Computed values

Task: estimate the rev-vdW-DF2 result for Mn substituting for Si at the coincidence interface of C54 TiSi₂(001) with two sheets of graphene (one solute atom per 0.59 nm² of interface, 1:4 surface-cell coincidence, in-plane rotation of 0.1°, in-plane strains of -2.8% and -3.4% in the graphene, a the shortest and c the longest lattice vector) (remark: not checked against measurements; an idealized interface, with no sites tried inside the graphene).
Answer: segregation energy from a substitutional site in bulk TiSi2 (negative if bound) (most stable site) -1.75 eV

Q: What does r2SCAN on r2SCAN+rVV10 geometries give for tantalum-doped 2H-MoS₂ (P63/mmc) at a doping level of 5.8×10²⁰ atoms/cm³ (3.12% Mo-site substitution) (bulk layered solid, periodic dopant array in the neutral charge state, lattice constrained to that of the undoped solid (r2SCAN+rVV10)) (remark: not checked against measurements)?
A: The change from spin-orbit coupling in the Fermi level's depth in the band (undoped host with as many holes in rigid bands) is 0.000 eV.

Task: estimate the HSE06 on r2SCAN geometries result for an O atom (bonded to 3 In and 1 Zn; 2.88 Å from the defect) at an O vacancy holding two H (charge +2; as one H on metal and a hydroxyl; the missing O was bonded to 4 In; nearest metals In at 2.1 Å, In at 2.3 Å, In at 2.3 Å, In at 2.6 Å and Ga at 3.5 Å) in amorphous In-Ga-Zn oxide (In:Ga:Zn = 3:1:2) (remark: such values missed their lab check; a learned potential made the glass).
Answer: quadrupole coupling C_Q of ¹⁷O 4.08 MHz

Task: estimate the DFT-HSE06 result for an N dangling bond (backed by three Ga) near the interface of Al2SiO5 on GaN(0001) (1.0 Å into the GaN from interface 2, the N face, (000-1), of GaN against Al2SiO5, total charge 0, reaction: N-H → bare N + H on a nearby anion) (remark: one path at one site in one model; not checked against measurements).
Answer: forward barrier 1.85 eV

Task: estimate the DFT-PBEsol result for the band of the Si-O stretch of OH bonded to Hf and Si (one mode per cell) at the reacting site before the step O-HfCl3* + O → O-HfOCl2* + Cl (earlier: HfCl4 binds at O-H and loses Cl as HCl) on α-cristobalite SiO₂(101) surface with 4.9 single silanol groups per nm² (lateral cell size 1.6 nm²) (remark: not checked against measurements; less sure, as it couples to atoms that were held).
Answer: infrared intensity (per cell, field normal to the surface) 26 km/mol

Q: What does r2SCAN+rVV10 give for the short-circuited V/BaTiO₃/V heterostructure (tetragonal P4mm film, all layers (001)-oriented) (17 cation planes thick, ending in BaO, bcc V strained to fit the film, started as one domain, polarity named as it started, at the interface that the polarization points away from) (remark: not checked against measurements; the electrode is strained by up to 5.9%; the film split into two opposed domains, so its polarization and field are only means)?
A: The areal density of contacts from the film's O to the electrode's V is 6.4 per nm², the shortest length of contacts from the film's O to the electrode's V is 1.81 Å, the mean length of contacts from the film's O to the electrode's V is 1.81 Å, the areal density of contacts from the film's Ba to the electrode's V is 31.8 per nm², the shortest length of contacts from the film's Ba to the electrode's V is 2.87 Å and the mean length of contacts from the film's Ba to the electrode's V is 3.48 Å.

Task: estimate the r2SCAN ΔSCF on r2SCAN+rVV10 geometries result for an N atom (bonded to 2 C and Ta; accepting an H bond from O; one of 2 alike) of intact adsorbed Ta(NMe2)5 on amorphous InGaZnO4 with 6.9 OH per nm² (coverage 0.86 per nm²) (remark: not checked against measurements; one small patch, and a learned potential made the glass; the surface is metastable, as it has a lower form; at best metastable, as a reacted form is lower).
Answer: core-level N 1s binding-energy shift (relative to N bonded to 2 C and Ta in gaseous Ta(NMe2)5, a mean over 5 such atoms) -0.04 eV, initial-state part of the N 1s shift (relative to N bonded to 2 C and Ta in gaseous Ta(NMe2)5, a mean over 5 such atoms) 0.91 eV and final-state (screening) part of the N 1s shift (relative to N bonded to 2 C and Ta in gaseous Ta(NMe2)5, a mean over 5 such atoms) -0.95 eV

Task: estimate the PBEsol ΔSCF on r2SCAN+rVV10 geometries result for an F atom (bonded to C; one of 2 alike) of intact adsorbed CF2 on adsorbate-free Al (111) facet (surface coverage 0.91 nm⁻²) (remark: not checked against measurements; at best metastable, as a reacted form is lower).
Answer: core-level F 1s binding-energy shift (relative to F bonded to C in gaseous CF2, after adding the adsorbate-free surface's work function) -5.68 eV

Task: estimate the DFT-r2SCAN result for the recoil ejection of Br from the surface of initially bare Si(100), with buckled dimers (p(2×2)), then modified (added Br: 3.4 per nm²) (kick along the outward normal to the Br atom, which has 1 Br-Si bond to the surface and is outermost, 1.18 nm² cell at 0 K) (remark: this method missed its lab check on differences between elements' cohesive energies).
Answer: frozen-atom removal energy (to take neutral Br far away with every atom frozen) 3.62 eV

Task: estimate the transition-state theory with Eckart tunneling on ωB97M-V//ωB97X-D3(BJ) result for the protonolysis reaction Co(CH₂CHCH₂)(CO)₃ + HN(CH₃)₂ → Co(N(CH₃)₂)(CO)₃ + CH₃CHCH₂ in the gas phase (remark: this method missed its lab check on rates; needs a change of spin, so may be far slower).
Answer: log10 of the reaction probability per collision (100 °C, triplet path, high-pressure limit) -20.4, log10 of the reaction probability per collision (200 °C, triplet path, high-pressure limit) -17.0, log10 of the reaction probability per collision (300 °C, triplet path, high-pressure limit) -14.7 and log10 of the reaction probability per collision (400 °C, triplet path, high-pressure limit) -13.0

Task: estimate the PBEsol on HSE06 geometries result for Zr replacing Hf adjacent to La replacing Hf (Zr_Hf–La_Hf) in monoclinic HfO₂ in P2₁/c (charge 0, spin 1/2, about C1 symmetry, nucleus: Hf with 7 O at 2.03 to 2.22 Å, 3.12 Å from the atom with the most spin).
Answer: net spin on the atom (in its Voronoi cell) -0.003 electrons

Q: What does PBEsol (partly with r2SCAN force constants) + T-matrix and Boltzmann transport give for Y replacing Si (Y_Si) in 3C-SiC in F4̄3m (defect conc. 1E20/cm3, q = +1, 2 unpaired e⁻, excl. free-carrier scattering) (remark: the same calculation in r2SCAN missed its lab check on dopants that give free carriers; leaves out scattering by the defect's spin or reorientation; may not be converged in the phonon mesh; from a small supercell, whose images affect the defect strongly)?
A: The lattice thermal conductivity at 300 K (with only the defect's mass change) is 222 W/(m K).

Q: What does DFT-PBEsol give for N diffusion along the coincidence interface of Rh(111) with TiN(001) (16:11 supercell match, relative rotation 4.3°, with the strain (2.4% and -0.8%) applied to TiN) (remark: the same calculation in r2SCAN missed its lab check; an idealized interface)?
A: The segregation energy from its most stable site in bulk Rh (negative if bound) is -1.11 eV.

Q: What does RPBE on rescaled r2SCAN geometries give for a free-standing (100) nanofilm (thickness 0.9 nm) of cubic HfN in Fm3̄m (4-atomic-layer-thick film)?
A: The density of states at the Fermi level is 0.477 states/(eV atom).

Q: What does optB88-vdW//rev-vdW-DF2 give for N2O adsorbed on Ir(111) precovered with 1.9 (EtCp) per nm² (1.61 nm² cell) (remark: the same calculation in rev-vdW-DF2 missed its lab check on clean surfaces)?
A: The adsorption energy (negative if bound) is -0.90 eV.

Task: estimate the DFT-r2SCAN result for an O atom (bonded to 2 In and 2 Zn; 3.39 Å from the defect) at two interstitial H from a split H2 (charge 0; as one H on metal and a hydroxyl; the metals nearest to either H are Zn at 1.6 Å, Zn at 2.4 Å, In at 2.5 Å, Zn at 2.6 Å and In at 2.7 Å) in amorphous InZnO_x (In/Zn = 2/1) (remark: not checked against measurements; a learned potential made the glass; with the core hole its sign may differ).
Answer: initial-state O 1s binding-energy shift (relative to its element's mean in the defect-free film) -0.21 eV and initial-state O 1s binding-energy shift (relative to the same atom without the defect) -0.10 eV

Q: What does rev-vdW-DF2 give for dissociation of adsorbed SiClCH₃ into adsorbed CH₃ and SiCl on the (110) surface of tetragonal MoSi₂, Mo/Si-terminated (remark: not checked against measurements)?
A: The reaction energy (each species adsorbed separately) is 0.54 eV.

Task: estimate the ωB97M-V//ωB97X-D3(BJ) result for the gas-phase ion-pair formation e⁻ + Pt(MeCp)HMe2 → PtHMe2⁺ + MeCp⁻ + e⁻ (remark: not checked against measurements).
Answer: thermochemical threshold energy at 0 K 8.70 eV

Q: What does ωB97X-D3(BJ) give for gaseous In(GeH2Cl)Cl2?
A: The dipole moment is 3.38 D.

Task: estimate the DFT-HSE06 result for oxygen vacancy (V_O) in amorphous indium magnesium oxide with In:Mg = 5:1 (EF at the CBM, referenced to ½O₂) (remark: a learned potential made the glass; not checked against measurements; some of its traps are shallow in r2SCAN, and may ionise in a larger cell).
Answer: standard deviation over sites of the formation energy (charge 0) 0.40 eV

Task: estimate the r2SCAN ΔSCF on HSE06 geometries result for an O atom (bonded to 3 Al at 1.78 to 1.93 Å; 4.3 Å from the defect's centre; 5.1 Å into the amorphous Al2O3 from the other interface) at an O vacancy (charge +2; 4.2 Å into the amorphous Al2O3 from the interface) in a stack of amorphous HfO2 on amorphous Al2O3 (remark: atoms' shifts narrowly missed their lab check; one small model of the interface; includes a wider rearrangement of the stack).
Answer: core-level O 1s binding-energy shift (relative to the mean line inside the amorphous Al2O3 without the defect) 0.93 eV

Task: estimate the PBEsol (partly with r2SCAN force constants) + T-matrix and Boltzmann transport result for C replacing N (C_N) in β-Si₃N₄ (2c (on the threefold axis) N site, charge +1, C relaxed off the site, no free-carrier scattering, 1e20 defects/cm³, 300 K, relaxation-time approximation) (remark: the same calculation in r2SCAN missed its lab check on dopants that give free carriers; the defect's scattering is probably a little low; this method makes the pure crystal's conductivity far too high).
Answer: phonon frequency (below which 50% of the heat is carried) 3.9 THz and phonon mean free path (below which 50% of the heat is carried) 280 nm

Task: estimate the HSE06 on r2SCAN geometries result for interstitial O at the threading edge (a-type) dislocation in GaN in P63mc (Burgers vector 1/3⟨11-20⟩, line along [0001], glide plane (1-100), core structure: 5/7 ring, one defect per 10.4 Å of line) (remark: the same calculation in r2SCAN missed its lab check in Si).
Answer: binding energy to the dislocation (positive if they attract, charge 0) 4.07 eV

Q: What does RPBE//rev-vdW-DF2 give for the reaction SiH3CH3* → SiH2CH3* + H* on Si-terminated IrSi(011) (axes b < a < c) precovered with 2.5 CH2CHCH2 per nm² (simulation cell of 1.57 nm² in the surface plane)?
A: The reverse activation barrier from the separately adsorbed products is 2.06 eV.

Q: What does PBEsol on HSE06 geometries give for an O self-interstitial adjacent to Ge replacing Y (Oᵢ–Ge_Y) in cubic Y₂O₃ in Ia3̄ (q = +2, S = 1/2, 6-fold coordinated Y site with a mean O–Y distance of 2.28 Å, approximate C1 symmetry)?
A: The net spin on all the Ge atoms is 0.00 electrons, the net spin on all the O atoms is 1.02 electrons and the net spin on all the Y atoms is -0.02 electrons.

Q: What does DFT-r2SCAN give for N_O-H complex near the a-Al₂O₃/a-InGa₃Zn₂O₈ interface (6.3 Å from interface 1 on the amorphous InGa₃Zn₂O₈ side) (remark: one site in one model; a metastable level in HSE06; the glass itself may hold the carrier; includes a wider rearrangement of the stack; the same calculation in HSE06 missed its lab check)?
A: The transition level above valence band of amorphous InGa3Zn2O8 (+2/+1) is 0.99 eV.

Task: estimate the harmonic transition-state theory on r2SCAN+rVV10//rev-vdW-DF2 result for the reaction step from Al(CH₃)₃* and WOF₄* to Al(CH₃)₃F* and WOF₃* on the W(110) facet (remark: the same calculation in rev-vdW-DF2 missed its lab check on barriers; further bonds break past the saddle).
Answer: log10 of the forward rate constant in s⁻¹ (200 °C, per site at unit coverages) 9.0, log10 of the forward rate constant in s⁻¹ (300 °C, per site at unit coverages) 9.7 and log10 of the forward rate constant in s⁻¹ (400 °C, per site at unit coverages) 10.1

Q: What does harmonic transition-state theory on rev-vdW-DF2 give for MoO₂(ads) → MoO(ads) + O(ads) on Mo₃Si(110) (Si termination, Si precoverage 14.8 nm⁻²) (simulation cell of 1.35 nm² in the surface plane) (remark: this method missed its lab check on clean surfaces' barriers; the surface itself rearranges; a ligand has nearly left the adsorbed molecule; the layer has a lower arrangement that the search missed; the saddle has no imaginary mode on a rigid slab; a lower path, on which other bonds change too, may exist; the barrier may be too low, as DFT didn't follow the whole path)?
A: The log10 of the forward rate constant in s⁻¹ (200 °C) is 8.5, the log10 of the forward rate constant in s⁻¹ (300 °C) is 9.2 and the log10 of the forward rate constant in s⁻¹ (400 °C) is 9.7.

Q: What does DFT-PBEsol give for a single Au adatom on Mo(110) under 3% of biaxial compression (remark: the same calculation in r2SCAN+rVV10 missed its lab check on metal adatoms)?
A: The adsorption energy from the free atom (negative if bound) is -4.045 eV.

Q: What does r2SCAN+rVV10 give for one Zn adatom on TiN(111) fully covered with NH at the bulk-continuation N sites (remark: an idealized termination)?
A: The distance to the nearest H atom (at the easiest hop's saddle) is 2.52 Å, the height above the clean surface's outermost atom (at the easiest hop's saddle) is 1.95 Å, the Bader charge (at the easiest hop's saddle) is 0.03 e and the magnitude of its Hirshfeld spin moment (at the easiest hop's saddle) is 0.00 μB.

Task: estimate the optB88-vdW//rev-vdW-DF2 result for the loss of one H atom from adsorbed CH₃NC(CH₃)NCH₂ to the Co/Si-terminated CoSi₂(110) surface, leaving CH₃NC(CH₃)NCH* and H* (remark: not checked against measurements).
Answer: reaction energy (each species adsorbed separately) 0.52 eV

Q: What does CCSD(T)//ωB97X-D3(BJ) give for the formation of B(CH₂)(CH₃)₂ and CHF₃ from B(CH₃)₃ and CF₃ via gas-phase abstraction (remark: the same calculation in ωB97M-V missed its lab check on activation energies)?
A: The activation enthalpy at 298 K (from separated reactants, doublet path) is 28.3 kJ/mol.